Calculated properties

Task: estimate the r²SCAN result for Fe$_{4}$Ni$_{15}$Sn in P4/mmm (remark: the magnetic order is undecided).
Answer: total magnetic moment per atom 1.11 μB per atom

Q: What does r²SCAN give for L21 Co$_{2}$VSi?
A: The minimum swap energy ΔE$_{swap}$ over pairs of unlike atoms is 0.84 eV.

Q: What does r²SCAN give for the (110) face of Ta$_{11}$NiSi$_{24}$ in C2 (ISPIN = 1)?
A: The surface formation energy is 1.97 J m-2.

Task: estimate the HSE06+D3 result for AgCuCdSiTe4 in I-4.
Answer: total magnetic moment per atom 0.00 μB per atom

Task: estimate the r²SCAN result for the (100) face of Sc$_{2}$Pd$_{5}$Ge$_{3}$ in Cmc2$_{1}$.
Answer: surface formation energy 1.35 J m-2

Q: What does r2SCAN+rVV10 give for the (101) face of BaY$_{2}$Te$_{4}$ in Pnma?
A: The surface formation energy is 0.70 J m-2.

Task: estimate the the study of doping limits (r2SCAN, against HSE06's band edges) result for Al$_{2}$Te$_{3}$ in Cc.
Answer: n-type doping limit below the CBM 0.28 eV, p-type dopability limit above the valence band edge -0.12 eV and larger of the n-type and p-type doping limits 0.28 eV

Task: estimate the r²SCAN result for La$_{3}$ZrIn$_{12}$ in P4/mmm.
Answer: volume per atom 25.9 Å³/atom

Task: estimate the r2SCAN+rVV10 result for the (201) face of Sb$_{2}$TeS$_{2}$ in Pnma.
Answer: surface formation energy 0.22 J m-2

Task: estimate the r²SCAN result for the (100) surface of SrCa3La2Sb2O12 in P1.
Answer: surface formation energy 1.28 J m-2

Task: estimate the r²SCAN result for BiIn$_{28}$Ga$_{3}$O$_{48}$ in P$\bar{1}$.
Answer: volume per atom 12.9 Å³/atom

Task: estimate the r²SCAN result for InAl$_{2}$N$_{3}$ in Cmc2$_{1}$.
Answer: shallow-donor binding energy in the hydrogenic effective-mass approximation 44.5 meV, donor Bohr radius 16.6 Å and static dielectric constant for point-charge screening 9.7

Q: What does HSE give for BaAu$_{2}$GeSe$_{4}$ in I222?
A: The calculated direct band gap is 1.48 eV, the bandgap calculated with spin–orbit coupling (SOC) is 1.45 eV, the ρ is 6.63 g/cm^3 and the decomposition energy ΔE$_{d}$ (compound minus competing phases) is -23 meV per atom.

Task: estimate the r2SCAN+U result for the (110) face of Li$_{7}$W$_{5}$O$_{16}$ in P$\bar{1}$ (on: anion).
Answer: anion-site hydrogen adsorption energy ΔE$_{ads}$ 0.17 eV

Q: What does r2SCAN+U give for the (101) face of CuV$_{2}$O$_{6}$ in P$\bar{1}$ (on: anion)?
A: The anion-site hydrogen adsorption energy ΔE$_{ads}$ is -0.71 eV.

Task: estimate the r²SCAN result for Y$_{2}$Cu$_{2}$Ge$_{3}$ in Cmcm.
Answer: bulk modulus B$_{0}$ 102 GPa

Task: estimate the the study of a defect (r2SCAN+rVV10, against HSE06's band edges) result for interstitial P in Bi3AsTe6 in R3m.
Answer: defect formation energy (DFE) with E$_{F}$ at the center of the band gap, under defect-favoring growth conditions 1.22 eV and ΔE$_{f}$ of the interstitial (E$_{F}$ at mid-gap, μ of the pure element) 1.22 eV

Task: estimate the RPBE result for the (001) face of Hf$_{10}$Ga$_{3}$Sb$_{3}$ in Fmm2 (slab: large).
Answer: ΔE_H (RPBE) -0.96 eV

Task: estimate the r2SCAN+rVV10 result for Mg$_{2}$Ga$_{2}$SeS$_{4}$ in P$\bar{3}$m1.
Answer: elastic shear modulus 27 GPa and Young's modulus (Y) 67 GPa

Task: estimate the r²SCAN result for La$_{2}$Pd$_{4}$Zn$_{5}$ in Fmmm.
Answer: volume per atom 18.9 Å³/atom

Q: What does r2SCAN+rVV10 give for La$_{3}$AcO$_{4}$Cl$_{4}$ in Pmm2?
A: The formation energy from the elements is -3.58 eV/atom.

Q: What does r²SCAN give for the (213) face of Si$_{2}$BSb in I$\bar{4}$2d?
A: The surface formation energy is 1.22 J m-2.

Q: What does r²SCAN give for BaGeLi2Te4(100) in I-42m, no. 121?
A: The surface formation energy is 0.33 J m-2.

Task: estimate the r2SCAN+rVV10 result for a neutral La vacancy in TlLa5Se8 in I-4.
Answer: vacancy-induced change in total magnetic moment 0.00 Bohr magnetons